CoGeF₄ [C2/c, no. 15] / HSE06 / hole effective mass m_h* harmonically averaged over directions: 2.530 m_0 / maximum site-projected spin moment: 2.709 μ_B
BaRhO₆Br [P312, no. 149] / TASK / hole effective mass m_h* harmonically averaged over directions: 2.349 m_0
LiBi4Nb3O14 [C2/c], +1.5% shear strain between [001] and [010] / r2SCAN / hole effective mass m_h* harmonically averaged over directions: 1.287 m_0 / total energy per atom referenced to zero strain: 0.521 meV/atom / shearing stress: 0.805 GPa
Ag₃LaGa₂O₆ [C2/m, no. 12], +1% [100] uniaxial strain / PBEsol (remark: doubtful) / hole effective mass m_h* harmonically averaged over directions: 1.480 m_0
KAg₂SbCl₆ [R3, no. 146] / TASK (remark: doubtful) / hole effective mass m_h* harmonically averaged over directions: 5.447 m_0
Zn₃SSe₂ [P3m1, no. 156] / PBEsol / hole effective mass m_h* harmonically averaged over directions: 0.290 m_0
Al₇PAs₆ [R3m, no. 160], (0001) biaxial strain, ε_∥ = +2%, ε_⊥ = 0 / r2SCAN / hole effective mass m_h* harmonically averaged over directions: 0.296 m_0 / total energy per atom referenced to zero strain: 10.10 meV/atom / ⟨σ_∥⟩ (tension positive): 3.530 GPa
LiHTe [Pmc2₁, no. 26] / PBEsol / hole effective mass m_h* harmonically averaged over directions: 0.570 m_0